Within HSE06@PBE, ordered KCl₀.₅Br₀.₅ in R3̄m (+2.25% biaxial strain in (0001), no Poisson relaxation) is found to have a calculated bandgap of 5.71 eV.
Y₂Al₃BN₆ in P3m1 was studied in DFT-HSE06, where its calculated bandgap equals 2.86 eV.